Computed values

* cubic InSb(111)A covered by hexagonal MoS2(0001): r²SCAN+rVV10 work of separation 0.354 J/m², shortest distance across 3.32 Å, interface dipole 0.426 eV